[DFT-r2SCAN] MgTeMoO₆ (P2₁2₁2): calculated band gap = 3.33 eV
[DFT-HSE06] cobalt arsenide sulfide (CoAsS) (Pmn2₁), (010) face, film thickness 13.6 Å: calculated band gap = 0.00 eV; vs measured: bulk CoAsS (cobaltite, Pca21): band gap 0.5 eV
[DFT-HSE06] TiPo (P6₃/mmc), (101̄0) face, film thickness 6.5 Å: calculated band gap = 0.00 eV
[r2SCAN+rVV10] Co₂Pd₃Ni₄ (C2/m): calculated band gap = 0.00 eV
[DFT-HSE06] Hf₃NiGe₂ (Pnma), (100) face, film thickness 5.3 Å (remark: doubtful): calculated band gap = 0.28 eV
[DFT-r2SCAN] Ca2Ge3O8 (C2/m): calculated band gap = 3.89 eV
[DFT-HSE06] Hf₃ZrFe₄ (P4/mmm), (110) face, film thickness 11.0 Å: calculated band gap = 0.00 eV
[HISS] CaMg₂S₃ (Immm), (010) face, film thickness 10.8 Å: calculated band gap = 4.68 eV
[DFT-HSE06] Be₈Hf₃Zr (Fmmm): calculated band gap = 0.00 eV
[DFT-HSE06] BaLa₃, (112̄0) surface slab, approx. thickness 11 Å, Sr instead of the outermost Ba: calculated band gap = 0.00 eV
[DFT-HSE06] Na₄LiSbO₅ (Cm): calculated band gap = 3.61 eV
[DFT-HSE06] Co₂Ge₃ (C2/c): calculated band gap = 0.00 eV